{"formula": "TaW2SnS8", "sg": "P3m1", "case": "+2% uniaxial strain along [11-20]", "xc": "r²SCAN+D3(BJ)", "mean density of states in a window of roughly ±0.4 eV centred on EF [states/eV per atom]": 0.201, "strain-induced change in total energy [meV per atom]": 4.385, "σ_uniaxial (tensile > 0) [GPa]": 3.659}
{"formula": "B2NSb", "case": "2D sheet", "xc": "DFT (PBEsol)", "remark": "doubtful: the gap is so narrow that the bands may be crossed or inverted", "calculated energy gap [eV]": 0.07}
{"formula": "YTiF6", "sg": "Fm-3m", "case": "-1% biaxial strain in the (110) plane", "xc": "WC", "magnetic moment per atom [μB per atom]": 0.12}
{"formula": "Mn2Al5Ga", "sg": "Pbam", "xc": "DFT (PBEsol)", "remark": "not the ground state", "bulk modulus B0 [GPa]": 107}
{"formula": "ScGaN2", "sg": "P3m1", "case": "at 3 GPa", "xc": "DFT (r2SCAN)", "direction-averaged hole mass mh (harmonic mean) [m0]": 2.376}
{"formula": "Fe6GeO8", "sg": "Fm-3m", "case": "at 6 GPa", "xc": "N12", "calculated energy gap [eV]": 0.00}
{"formula": "CoAgInSb", "sg": "P2/m", "xc": "DFT (PBEsol)", "volume per atom [A^3/atom]": 19.2}
{"formula": "AgF2", "sg": "Cmce", "xc": "r²SCAN+D3(BJ)+SOC", "remark": "doubtful: a missing or small moment may come from starting with too little spin, or none", "mean density of states in a window of roughly ±0.2 eV centred on EF [states/eV per atom]": 0.536}
{"formula": "ZrNbF6", "sg": "Fm-3m", "xc": "MS0", "remark": "doubtful: a missing or small moment may come from starting with too little spin, or none", "formation energy [eV atom⁻¹]": -2.97}
{"formula": "C10H12N2", "sg": "Cc", "case": "at 0.5 GPa", "xc": "GW (G0W0@r²SCAN)", "calculated smallest direct gap [eV]": 5.009}
{"formula": "In3Ga5As8", "sg": "R3m", "case": "R3m order with 38% unlike pairs", "xc": "WC", "remark": "doubtful: it includes the strain energy of another functional's geometry", "formation energy [eV atom⁻¹]": -0.25}
{"formula": "NpSe2", "sg": "P4/nmm", "xc": "DFT (PBEsol)", "mean density of states in a window of roughly ±0.2 eV centred on EF [states/eV per atom]": 2.167, "spin polarization ratio near the Fermi energy [%]": 90.65, "largest single-site spin moment (m_max) [Bohr magnetons]": 3.747}